Calculated properties

CoAs (#194) by r2SCAN+rVV10 (remark: the magnetic order is undecided) => largest atomic moment 0.43 μB, magnetisation 0.00 T, size of the spin polarisation at Fermi level 0.00 %, lead of parallel spins over the best other order -3 meV per magnetic atom
BiInS (#12) by vdW-DF3-opt2 => density 6.71 g/cm³, energy above competing phases 52 meV/atom
Ni2HfO4 (Fd-3m) by r2SCAN+U => formation energy -2.25 eV per atom
Na3BiO4 (P2/c) by r²SCAN => formation energy -1.53 eV per atom [measured: formation enthalpy = -288 kcal/mol (298 K)]